Crystal, Space group, Functional, Remark, Formation enthalpy [eV/atom], lab value
Zn₂SnS₄, No. 82, HSE, -, -0.71, -
Li₄NI, No. 129, LAK, doubtful: it includes the strain energy of another functional's geometry, -0.53, -
Mg₂AuAg, No. 123, LAK, -, -0.32, -
CaScGe₂, No. 38, MACE-MPA-0 (machine-learned potential), -, -0.66, -
CdGa₄Sb₄Se, No. 160, PET-OMAD-S (machine-learned potential), -, -0.21, -
Na₂Al₂Po₃Te, No. 42, HSE, -, -0.66, -
BaAu₂Sn₂, No. 139, GGA-PBEsol, -, -0.61, -
Ba₃SrAg₄Te₆, No. 8, OFR2, -, -1.13, -
K₂SrSnS₄, No. 121, r²SCAN, -, -1.42, -
In₂Ga₂AlP₅, No. 44, r²SCAN, -, -0.49, -
TiAgF₆, No. 2, mBEEF, doubtful: it includes the strain energy of another functional's geometry, -2.76, -
AuSn₂, No. 58, HSE, -, -0.09, "AuSn2 (ε, Pbca): formation enthalpy = -42.43 kJ/mol (273 K)"
La₂CCl, No. 166, r²SCAN, -, -1.30, -
InPd₂Cu, No. 225, MACE-MPA-0 (machine-learned potential), -, -0.40, -
CoFI, No. 11, r2SCAN+rVV10, -, -1.29, -
Cu₄Zn₂Ge₂Se₅S₃, No. 1, GGA-PBEsol, -, -0.39, -
Mg₃NBi, No. 221, GGA-PBEsol, -, -0.60, -
BaScAgSe₃, No. 63, PET-MAD-S 1.6 (machine-learned potential), -, -1.68, -
Se₄I₄BrCl₃, No. 1, r2SCAN+D3(BJ), -, -0.29, -
Zr₂ZnSi, No. 123, GGA-PBEsol, -, -0.44, -
ZnMn₂SnO₆, No. 146, GGA-PBEsol, -, -1.59, -
Sr2Y, R-3m, HSE, -, 0.22, -
ilmenite CoMnO₃, -, LDA, doubtful: it includes the strain energy of another functional's geometry, -1.63, -
Lu₃Zr₂N₄, No. 164, PET-OMAD-S (machine-learned potential), -, -1.67, -